Calculated properties

formula & space group & theory & band gap E$_{g}$ neglecting spin-orbit coupling (r2SCAN) [eV] \\
\hline
AcGaSe$_{3}$ & C2/m & DFT (r2SCAN) & 1.87 \\
In$_{2}$TeSe$_{2}$ & I4$_{1}$md & DFT (r2SCAN) & 1.81 \\
KNaB$_{2}$Cl$_{8}$ & R$\bar{3}$ & DFT (r2SCAN) & 6.79 \\
MgZnTe2 & Pna21 & DFT (r2SCAN) & 2.54 \\